DFT results

With r2SCAN, we obtain for Ca2ScSi2 [P4/mbm] an atomic volume of 23.9 Å^3/atom.